First-principles data

[PBEsol] Ca3Pb [Pm-3m] (remark: doubtful: the cell and its end members may not have kept one structure): alloy formation energy referenced to the Fm-3m phases of calcium and lead = -416.0 meV per atom